According to ωB97M-V/SMD//B3LYP-D4, the aqueous cleavage of the Si-Si bond of Si(OH)3-Si(OH)3 (a cluster model of silicon) by water (3 further explicit waters, in pure water, associative path) (remark: this method missed its lab check) has a Δ‡G at 25 °C (greatest increase from the reactants or any preceding local minimum) of 107.5 kJ/mol and a log10 of the reaction rate per bond in 1/s from the Eyring equation for pure water at 25 °C of -6.0.